First-principles data

LAK on r²SCAN geometries predicts that an O atom (bonded to 1 In and 2 Ga; 3.08 Å from the defect) at an O vacancy (charge 0; the missing O was bonded to 1 Ga and 2 Zn; nearest metals Ga at 1.4 Å, Zn at 1.8 Å, Zn at 1.9 Å, Ga at 2.9 Å and Ga at 3.0 Å) in InGaZnO4 quenched into the amorphous state at 3 K ps⁻¹ (remark: such values missed their lab check; a learned potential made the glass) has a C_Q(¹⁷O) of 5.39 MHz.